Task: estimate the RPBE//rev-vdW-DF2 result for the loss of one H atom from adsorbed HCOOH to the Rh(111) surface, leaving HCOO* and H*, at a carbon precoverage of 4.0 atoms per nm² (1.01 nm² of surface per periodic cell) (remark: the clean surface's value is doubtful).
Answer: coverage-induced shift of the transition-state energy from its clean-surface value, both relative to the gas phase 0.28 eV

Task: estimate the rev-vdW-DF2 result for the loss of one O atom from adsorbed RuO$_4$ to the Ru(0001) surface, leaving RuO$_3$* and O*, at a silicon precoverage of 11.8 atoms per nm² (1.02 nm² of surface per periodic cell) (remark: this method missed its lab check on clean surfaces' barriers; the layer has a lower arrangement that the search missed; the barrier may be too high, as the path starts above the reactants' lowest state; the saddle has no imaginary mode on a rigid slab; the surface itself rearranges; the layer rearranges into a lower form than its reference; the clean surface's value is doubtful).
Answer: coverage-induced shift of the transition-state energy from its clean-surface value, both relative to the gas phase -3.67 eV

Task: estimate the RPBE//rev-vdW-DF2 result for the decomposition of surface-bound MoCl$_5$ to surface-bound MoCl$_4$ and Cl on Mo(110) with 5.3 coadsorbed NH per nm² (1.12 nm² of surface per periodic cell) (remark: the layer rearranges into a higher form than its reference, and a lower one may exist; the clean surface's value is doubtful; further bonds break past the saddle).
Answer: coverage-induced shift of the transition-state energy from its clean-surface value, both relative to the gas phase 0.61 eV